Computed values

BEEF-vdW on rescaled rev-vdW-DF2 geometries gives oxygen interstitial in the subsurface region of NiAl(100) (Al-terminated) (the most weakly bound atom of an adsorbed layer of 10.6 O atoms/nm² (7 per cell), with the others left on the surface, most stable site 2.15 to 4.3 Å deep) (remark: the same calculation in rev-vdW-DF2 missed its lab check on pure metals; the layer reconstructs the surface, and other reconstructions may be lower; a whole plane shifted sideways, so it may depend on the slab's size; metastable, as a structure with another adatom moved lies lower; reference state: metastable, as a structure with a displaced host atom lies lower) an energy with respect to surface-adsorbed O of 3.25 eV.
BEEF-vdW on rescaled rev-vdW-DF2 geometries gives an interstitial O atom beneath the Ru(0001) surface (the most weakly bound atom of an adsorbed layer of 10.5 O atoms/nm² (6 per cell), with the others left on the surface, most stable site 2.15 to 4.3 Å deep) (remark: the same calculation in rev-vdW-DF2 missed its lab check on pure metals) an energy with respect to surface-adsorbed O of 3.24 eV.